DFT results

r2SCAN+rVV10 run on methyl-functionalized amorphous SiO2 (model of SiOCH) with 2.8 Si-CH3/nm² and 1.4 OH/nm², reaction OH* + imidazole → N2C3H3* + H2O, 1.45 nm² cell (remark: not checked against measurements; one patch of a glass that a learned potential made; the slab may have a lower form) finished: reaction energy (from the separated reactants to the adsorbed products) = -0.09 eV, reaction energy (from the separated reactants to the separated products) = 0.43 eV, desorption energy of the gaseous product = 0.52 eV
rev-vdW-DF2//r2SCAN+rVV10 run on (111) surface of iridium carrying 8.8 O per nm² on the terrace, etch step *IrO + *O → IrO2(g) (the Ir is an adatom, and takes O from the terrace), 1.02 nm² cell (remark: not checked against measurements; the open-shell product is less sure) finished: reaction energy (to the separated products) = 2.05 eV